Computed values

HSE06 (partly with r2SCAN force constants) + T-matrix and Boltzmann transport gives $\mathrm{Ga_{Si}}$ in beta-Si$_3$N$_4$ (uncharged, spin moment 1 μ$_B$ per defect, 1e20 defects per cm³) (remark: the same calculation in r2SCAN missed its lab check; leaves out scattering by the defect's spin or reorientation; this method makes the pure crystal's conductivity far too high) a mean phonon-defect scattering rate at 2 THz (mass perturbation only) of 0.32 ns⁻¹, a mean phonon-defect scattering rate at 3 THz (mass perturbation only) of 2.5 ns⁻¹, a mean phonon-defect scattering rate at 4 THz (mass perturbation only) of 7.7 ns⁻¹, a mean phonon-defect scattering rate at 6 THz (mass perturbation only) of 74 ns⁻¹, a mean phonon-defect scattering rate at 8 THz (mass perturbation only) of 71 ns⁻¹ and a mean phonon-defect scattering rate at 12 THz (mass perturbation only) of 48 ns⁻¹.
PBEsol (partly with r2SCAN force constants) + T-matrix and Boltzmann transport predicts that Fe on Sn's site in rutile SnO2 in P42/mnm (charge -1, 5 unpaired electrons, no free-carrier scattering, 1e20 defects/cm³) (remark: the same calculation in r2SCAN missed its lab check on dopants that give free carriers; leaves out scattering by the defect's spin or reorientation) has a mean phonon-defect scattering rate at 1.5 THz (mass perturbation only) of 0.25 ns⁻¹, a mean phonon-defect scattering rate at 2 THz (mass perturbation only) of 0.89 ns⁻¹, a mean phonon-defect scattering rate at 3 THz (mass perturbation only) of 6.9 ns⁻¹, a mean phonon-defect scattering rate at 4 THz (mass perturbation only) of 27 ns⁻¹, a mean phonon-defect scattering rate at 6 THz (mass perturbation only) of 30 ns⁻¹ and a mean phonon-defect scattering rate at 8 THz (mass perturbation only) of 55 ns⁻¹.
HSE06 (partly with r2SCAN force constants) + T-matrix and Boltzmann transport predicts that $\mathrm{Ta_{Ge}}$ in Ge (1E20 defects/cm3 of charge +1, Ta shifted off its lattice site (interstitial-like, adjacent vacancy), phonon scattering by carriers not included) (remark: the same calculation in r2SCAN missed its lab check on dopants that give free carriers; from a small supercell, whose images affect the defect strongly) has a mean phonon-defect scattering rate at 0.5 THz (mass perturbation only) of 0.025 ns⁻¹, a mean phonon-defect scattering rate at 1 THz (mass perturbation only) of 0.56 ns⁻¹, a mean phonon-defect scattering rate at 1.5 THz (mass perturbation only) of 6.8 ns⁻¹, a mean phonon-defect scattering rate at 2 THz (mass perturbation only) of 57 ns⁻¹, a mean phonon-defect scattering rate at 3 THz (mass perturbation only) of 21 ns⁻¹ and a mean phonon-defect scattering rate at 4 THz (mass perturbation only) of 9.0 ns⁻¹.
HSE06 (partly with r2SCAN force constants) + T-matrix and Boltzmann transport gives $\mathrm{Sc_{Zn}}$ in ZnInGaO$_4$ in R3m, #160 (ordered host, 1×10²⁰ defects per cm³ in charge state +1, excluding free-carrier scattering) (remark: the same calculation in r2SCAN missed its lab check on dopants that give free carriers; the real, disordered material conducts heat much less well) a mean phonon-defect scattering rate at 1.5 THz (mass perturbation only) of 0.047 ns⁻¹ and a mean phonon-defect scattering rate at 2 THz (mass perturbation only) of 0.17 ns⁻¹.
PBEsol (partly with r2SCAN force constants) + T-matrix and Boltzmann transport gives $\mathrm{Co_{Ga}}$ in GaN ([defect] = 1×10²⁰ cm⁻³, q = +2, ignoring scattering from mobile carriers) (remark: the same calculation in r2SCAN missed its lab check on dopants that give free carriers; the change in the bonds probably reaches beyond the atoms calculated; from a small supercell, whose images affect the defect strongly) a mean phonon-defect scattering rate at 1 THz (mass perturbation only) of 0.0012 ns⁻¹, a mean phonon-defect scattering rate at 1.5 THz (mass perturbation only) of 0.0061 ns⁻¹, a mean phonon-defect scattering rate at 2 THz (mass perturbation only) of 0.020 ns⁻¹, a mean phonon-defect scattering rate at 3 THz (mass perturbation only) of 0.12 ns⁻¹, a mean phonon-defect scattering rate at 4 THz (mass perturbation only) of 0.68 ns⁻¹ and a mean phonon-defect scattering rate at 6 THz (mass perturbation only) of 3.7 ns⁻¹.
PBEsol (partly with r2SCAN force constants) + T-matrix and Boltzmann transport predicts that Br on O's site in β-Ga2O3 in C2/m (threefold (two octahedral Ga neighbors) O site, charge +1, no free-carrier scattering, 1e20 defects/cm³) (remark: the same calculation in r2SCAN missed its lab check on dopants that give free carriers; the longest shear waves are probably too slow) has a mean phonon-defect scattering rate at 1 THz (mass perturbation only) of 0.081 ns⁻¹.
PBEsol (partly with r2SCAN force constants) + T-matrix and Boltzmann transport predicts that Cu on Si's site in 4H-SiC in P63mc (4H polytype, hexagonal (h) Si site, charge -2, 1 unpaired electron, no free-carrier scattering, 1e20 defects/cm³) (remark: the same calculation in r2SCAN missed its lab check on dopants that give free carriers; leaves out scattering by the defect's spin or reorientation; rough, as its electronic state depends on the k-points; sensitive to a small gap between the defect's levels) has a mean phonon-defect scattering rate at 2 THz (mass perturbation only) of 0.15 ns⁻¹, a mean phonon-defect scattering rate at 3 THz (mass perturbation only) of 0.91 ns⁻¹, a mean phonon-defect scattering rate at 4 THz (mass perturbation only) of 4.0 ns⁻¹, a mean phonon-defect scattering rate at 6 THz (mass perturbation only) of 66 ns⁻¹, a mean phonon-defect scattering rate at 8 THz (mass perturbation only) of 93 ns⁻¹ and a mean phonon-defect scattering rate at 12 THz (mass perturbation only) of 46 ns⁻¹.
r2SCAN + T-matrix and Boltzmann transport predicts that $\mathrm{Ba_{In}}$ in bixbyite In$_2$O$_3$ in Ia$\bar{3}$, #206 (indium site of S$_6$ point symmetry, charge q = -1, scattering from mobile carriers omitted, [defect] = 1 × 10²⁶ m⁻³) (remark: this method missed its lab check on dopants that give free carriers) has a mean phonon-defect scattering rate at 0.5 THz (mass perturbation only) of 0.00061 ns⁻¹, a mean phonon-defect scattering rate at 1 THz (mass perturbation only) of 0.010 ns⁻¹, a mean phonon-defect scattering rate at 1.5 THz (mass perturbation only) of 0.060 ns⁻¹, a mean phonon-defect scattering rate at 2 THz (mass perturbation only) of 0.26 ns⁻¹, a mean phonon-defect scattering rate at 3 THz (mass perturbation only) of 4.7 ns⁻¹ and a mean phonon-defect scattering rate at 4 THz (mass perturbation only) of 3.5 ns⁻¹.
r2SCAN + T-matrix and Boltzmann transport predicts that $\mathrm{W_{Al}}$ in AlSb (q = +1, S = 2/2, without phonon–carrier scattering, n$_{def}$ = 1×10²⁰ cm⁻³) (remark: this method missed its lab check on dopants that give free carriers; leaves out scattering by the defect's spin or reorientation) has a mean phonon-defect scattering rate at 0.5 THz (mass perturbation only) of 0.13 ns⁻¹, a mean phonon-defect scattering rate at 1 THz (mass perturbation only) of 4.6 ns⁻¹, a mean phonon-defect scattering rate at 1.5 THz (mass perturbation only) of 100 ns⁻¹, a mean phonon-defect scattering rate at 2 THz (mass perturbation only) of 44 ns⁻¹ and a mean phonon-defect scattering rate at 3 THz (mass perturbation only) of 26 ns⁻¹.
HSE06 (partly with r2SCAN force constants) + T-matrix and Boltzmann transport gives $\mathrm{Au_{Hf}}$ in baddeleyite-type HfO$_2$ (1E20 defects/cm3 of charge -3, Au shifted off its lattice site (interstitial-like, adjacent vacancy), phonon scattering by carriers not included) (remark: the same calculation in r2SCAN missed its lab check on dopants that give free carriers; the host's anharmonic force constants fit less well than usual) a mean phonon-defect scattering rate at 1.5 THz (mass perturbation only) of 0.015 ns⁻¹, a mean phonon-defect scattering rate at 2 THz (mass perturbation only) of 0.059 ns⁻¹, a mean phonon-defect scattering rate at 3 THz (mass perturbation only) of 0.57 ns⁻¹, a mean phonon-defect scattering rate at 4 THz (mass perturbation only) of 1.4 ns⁻¹, a mean phonon-defect scattering rate at 6 THz (mass perturbation only) of 1.6 ns⁻¹ and a mean phonon-defect scattering rate at 8 THz (mass perturbation only) of 0.52 ns⁻¹.
PBEsol (partly with r2SCAN force constants) + T-matrix and Boltzmann transport predicts that Zr on In's site in wurtzite InN in P63mc (charge +1, no free-carrier scattering, 1e20 defects/cm³) (remark: the same calculation in r2SCAN missed its lab check on dopants that give free carriers; the host's gap nearly or wholly closes in this functional) has a mean phonon-defect scattering rate at 0.5 THz (mass perturbation only) of 0.00091 ns⁻¹, a mean phonon-defect scattering rate at 1 THz (mass perturbation only) of 0.015 ns⁻¹, a mean phonon-defect scattering rate at 1.5 THz (mass perturbation only) of 0.080 ns⁻¹, a mean phonon-defect scattering rate at 2 THz (mass perturbation only) of 0.30 ns⁻¹, a mean phonon-defect scattering rate at 3 THz (mass perturbation only) of 3.2 ns⁻¹ and a mean phonon-defect scattering rate at 4 THz (mass perturbation only) of 5.8 ns⁻¹.